Calculated properties

With HSE06, we obtain for Ag3NbO4 [#44] a calculated Eg of 1.85 eV.

With PBEsol, we obtain for Sc2NiZn [#38] (same cell size and shape as Y2NiZn) a calculated Eg of 0.00 eV.

With PBEsol, we obtain for InY4Ga3 [P4/mmm] an electron-phonon resistivity at 300 K of 25.1 uOhm cm.

With LDA, we obtain for SrPt3Cu2 [#191] a volume of 16.6 Å³/atom.

With PBEsol, we obtain for Sc2Si [P63/mmc] a lowest optical phonon frequency at Γ (imaginary shown as negative) of 146.9 cm^-1.

With r2SCAN+D3(BJ), we obtain for InAlSe3 [C2/m] (at 6 GPa) a lowest optical phonon frequency at Γ (imaginary shown as negative) of 42.35 cm^-1.

Calculations on Nb3V2CN4 [#156] with PET-OMat-S (machine-learned potential) yield a ΔEf of -0.95 eV atom⁻¹.

With LDA, we obtain for Mg2ZnBN3 [#194] an orientationally averaged effective hole mass (harmonic average) of 0.436 m₀.

Calculations on half-Heusler ZrNiGe [#216] (+3% biaxial (001) strain at constant perpendicular cell length) with HSE06 yield a calculated Eg of 0.61 eV.

With SevenNet-0 (machine-learned potential), we obtain for BaSr3Sb2O [#107] a Hill shear modulus of 16.27 GPa, a polycrystalline Young's modulus (Hill) of 42.16 GPa, an elastic stiffness constant C11 of 65.72 GPa, an elastic stiffness constant C12 of 26.83 GPa, an elastic stiffness constant C13 of 22.67 GPa and an elastic stiffness constant C33 of 42.23 GPa.

Calculations on GeSi5C2 [#38] (at a pressure of 4.5 GPa) with PBEsol (remark: without LO-TO splitting) yield a top zone-centre optical mode of 692 cm^-1.

With HSE06, we obtain for Sr2La2O2S3 [#12] a calculated minimum vertical band gap of 3.364 eV.

With HSE06, we obtain for KAlO3 [P4mm] a calculated Eg of 0.00 eV.

Calculations on K5NaO2Po [P4/mmm] with r2SCAN+D3(BJ)-ATM (remark: doubtful) yield a low-frequency dielectric constant of 6.9.

Calculations on ZrTiGeS6 [#156] with r2SCAN (remark: doubtful: it includes the strain energy of another functional's geometry) yield a ΔEf of -1.19 eV atom⁻¹.

With r2SCAN, we obtain for Al3InP4 [#8] an average distance from In to its 4 nearest neighbors of 2.511 Å and an average distance from Al to its 4 nearest neighbors of 2.385 Å.